First-principles data

zircon-type HfSiO₄ / HSE06 (remark: with a line 91% as strong at 339 cm⁻¹) / position of the strongest Raman peak above 50 cm⁻¹ (HSE06): 1030 cm⁻¹
monoclinic NbNa₃O₄ [P2/c, #13] / HSE06 / position of the strongest Raman peak above 50 cm⁻¹ (HSE06): 766 cm⁻¹ / HSE06-calculated scattering efficiency S of the strongest Raman band above 50 cm⁻¹: 125.0 10⁻⁹ per cm and steradian / total Raman dS/dΩ (HSE06, non-LO modes with ω > 50 cm⁻¹): 454.8 10⁻⁹ per cm and steradian / strongest-peak-to-total Raman area ratio A_peak/A_total (HSE06): 27 % / highest Γ-point phonon frequency without LO–TO splitting (HSE06): 766 cm⁻¹
rhombohedral CdKBr₃ [R-3, #148] / HSE06 (remark: with a line 79% as strong at 72 cm⁻¹) / position of the strongest Raman peak above 50 cm⁻¹ (HSE06): 143 cm⁻¹
orthorhombic AsOCl [P2₁2₁2₁, #19] / HSE06+D3 (remark: with a line 86% as strong at 80 cm⁻¹) / position of the strongest Raman peak above 50 cm⁻¹ (HSE06): 351 cm⁻¹
rhombohedral ScGeTe₃ [R-3, #148] / HSE06+D3 (remark: relaxed again to a c axis 7% shorter than its try's, with a line 67% as strong at 121 cm⁻¹) / position of the strongest Raman peak above 50 cm⁻¹ (HSE06): 144 cm⁻¹
rhombohedral ordered Ga₀.₂₅Al₀.₇₅N [R3m, #160] / HSE06 / position of the strongest Raman peak above 50 cm⁻¹ (HSE06): 648 cm⁻¹ / HSE06-calculated scattering efficiency S of the strongest Raman band above 50 cm⁻¹: 16.4 10⁻⁹ per cm and steradian / total Raman dS/dΩ (HSE06, non-LO modes with ω > 50 cm⁻¹): 76.8 10⁻⁹ per cm and steradian / strongest-peak-to-total Raman area ratio A_peak/A_total (HSE06): 21 % / highest Γ-point phonon frequency without LO–TO splitting (HSE06): 849 cm⁻¹